Calculated properties

Compound, Space group, Theory, Result
Li6CuCl8, I4/mmm, r²SCAN+U, net magnetic moment μ 0.00 μ_B/atom
MgCoF6, P-31c, r²SCAN+U, 3d-projected electron count per Co site in the occupied bands 6.6; DOS-weighted average of E − E_VBM over occupied Co 3d states -3.63 eV; 2p-projected electron count per F site in the occupied bands 5.6; DOS-weighted average of E − E_VBM over occupied F 2p states -2.21 eV
La3YSe6, Pnnm, r²SCAN with spin–orbit coupling, r2SCAN Eg w/ SOC 0.73 eV
La2Rh6As3, P-62m, r²SCAN, DOS at EF 0.62 per eV per atom
Pm(SeO3)F, P2_1/m, r²SCAN, electron effective mass at 24° from the normal to the bc plane 1.6 m0; electron effective mass along the b axis 1.7 m0; electron effective mass me* at 8° to [10−1] 5.0 m0
Sc2CoCu, P4/mmm, r²SCAN, net magnetic moment μ 0.00 μ_B/atom
Y3Pd12Ag, P4/mmm, r²SCAN, nearest-neighbour Pd–Ag distance 2.81 angstrom; first-neighbor distance r(Pd–Pd) 2.81 angstrom; nearest-neighbour Y–Pd distance 2.88 angstrom
LiBa3Ru2O9, Cmcm, r²SCAN shifted to the HSE06 gap, na(589 nm) 3.22; b-axis refractive index at 589 nm 2.93; index of refraction along c at a wavelength of 589 nm 3.92